First-principles data

SSeSi in P3m1, No. 156, sheared by +0.75% between the [1-100] and [0001] axes
functional: LDA
mean electronic relative permittivity: 8.989
long-wavelength refractive index (mean over directions): 2.998

ClPZr in P3m1, No. 156
functional: LDA
mean electronic relative permittivity: 10.38
long-wavelength refractive index (mean over directions): 3.221
lowest optical phonon at the zone centre (negative if imaginary): 143.7 cm⁻¹

BeO (beryllium oxide) in F-43m, No. 216
functional: PBE
mean electronic relative permittivity: 3.106
experimental value: BeO (P63mc): electronic permittivity = 2.95 (square of refractive index)

TiO2 in P6222
functional: PBEsol
mean electronic relative permittivity: 3.663
experimental value: TiO2 (rutile, P42/mnm): electronic permittivity = 7 (single crystal, direction not clearly stated)